DFT results

Calculations on the [In(C2H6O2)(H2O)5]3+ cation in aqueous media (octahedral, singlet, ligand bound by 1 alcohol OH, protonated at alcohol O and coordinated alcohol O; ligand, in any protonation state: ethylene glycol) with ωB97M-V/SMD//B3LYP-D4 with 12 explicit outer waters (remark: a species may have a lower form) yield a total intrinsic atomic orbital charge on the outer waters of 0.86 e.
Calculations on the [TiF4(H2O)2]⁻ anion in water (octahedrally coordinated, doublet spin state) with ωB97M-V/SMD//B3LYP-D4 with 12 explicit outer waters yield a total intrinsic atomic orbital charge on the outer waters of -0.07 e.
With ωB97M-V/SMD//B3LYP-D4 with 12 explicit outer waters, we obtain for [GaCl(OH)(H2O)4]⁺(aq) (S = 0 state in an octahedral environment) a total intrinsic atomic orbital charge on the outer waters of 0.43 e.
Calculations on [Ta(H2NSO3)(OH)4(H2O)]⁰(aq) (octahedral, singlet, ligand bound by 1 sulfuryl O; ligand, in any protonation state: sulfamate) with ωB97M-V/SMD//B3LYP-D4 with 12 explicit outer waters yield a total intrinsic atomic orbital charge on the outer waters of 0.21 e.
Calculations on [WO2F2(OH)2]²⁻ dissolved in water (S = 0 state in an octahedral environment) with ωB97M-V/SMD//B3LYP-D4 with 12 explicit outer waters (remark: a structure keeps a stray imaginary mode) yield a total intrinsic atomic orbital charge on the outer waters of -0.42 e.
Calculations on [Fe(C5H7O2)(OH)(H2O)3]⁺(aq) (octahedral, sextet, ligand bound by 2 carbonyl O; ligand, in any protonation state: acetylacetonate) with ωB97M-V/SMD//B3LYP-D4 with 12 explicit outer waters yield a total intrinsic atomic orbital charge on the outer waters of 0.33 e.
Calculations on [Cd(CH2N5)(H2O)5]⁺(aq) (octahedral, singlet, ligand bound by 1 ring N; ligand, in any protonation state: 5-aminotetrazolate) with ωB97M-V/SMD//B3LYP-D4 with 12 explicit outer waters yield a total intrinsic atomic orbital charge on the outer waters of 0.33 e.
With ωB97M-V/SMD//B3LYP-D4 with 12 explicit outer waters, we obtain for the [WO2(HPO4)(OH)(H2O)2]⁻ anion in water (octahedral, singlet, ligand bound by 1 phosphoryl O, protonated at phosphoryl O; ligand, in any protonation state: phosphate) a total intrinsic atomic orbital charge on the outer waters of -0.05 e.
With ωB97M-V/SMD//B3LYP-D4 with 12 explicit outer waters, we obtain for [Cr(HPO4)(H2O)5]⁺(aq) (octahedral, quartet, ligand bound by 1 phosphoryl O, protonated at phosphoryl O; ligand, in any protonation state: phosphate) a total intrinsic atomic orbital charge on the outer waters of 0.50 e.
Calculations on [In(C2H3O2)2(H2O)4]⁺(aq) (octahedral, singlet, ligand bound by 2 carboxyl O; ligand, in any protonation state: acetate) with ωB97M-V/SMD//B3LYP-D4 with 12 explicit outer waters yield a total intrinsic atomic orbital charge on the outer waters of 0.35 e.
With ωB97M-V/SMD//B3LYP-D4 with 12 explicit outer waters, we obtain for aqueous [Al(C4H4O6)(H2O)4]⁺ (octahedral, singlet, ligand bound by 1 alcohol O and 1 carboxyl O, protonated at alcohol O and carboxyl O; ligand, in any protonation state: L-tartrate) a total intrinsic atomic orbital charge on the outer waters of 0.41 e.
Calculations on aqueous [Ga(CHN4)(H2O)5]²⁺ (octahedral, singlet, ligand bound by 1 ring N; ligand, in any protonation state: tetrazolate) with ωB97M-V/SMD//B3LYP-D4 with 12 explicit outer waters yield a total intrinsic atomic orbital charge on the outer waters of 0.79 e.
Calculations on [Ni(C6H6O7)(H2O)3]⁰(aq) (octahedral, triplet, ligand bound by 1 alcohol OH and 2 carboxyl O, protonated at carboxyl O and coordinated alcohol O; ligand, in any protonation state: citrate) with ωB97M-V/SMD//B3LYP-D4 with 12 explicit outer waters yield a total intrinsic atomic orbital charge on the outer waters of 0.16 e.
With ωB97M-V/SMD//B3LYP-D4 with 12 explicit outer waters, we obtain for the [PtCl2(OH)(H2O)]⁻ anion in water (square-planar coordination, spin singlet) a total intrinsic atomic orbital charge on the outer waters of -0.17 e.
Calculations on the [NiCl2(OH)(H2O)3]⁻ anion in water (six-coordinate octahedral, total spin 1) with ωB97M-V/SMD//B3LYP-D4 with 12 explicit outer waters yield a total intrinsic atomic orbital charge on the outer waters of -0.21 e.
Calculations on aqueous [Co(H3SiO4)2(H2O)4] (octahedral, quartet, ligand bound by 2 O, protonated at O ×6; ligand, in any protonation state: silicate) with ωB97M-V/SMD//B3LYP-D4 with 12 explicit outer waters yield a total intrinsic atomic orbital charge on the outer waters of 0.15 e.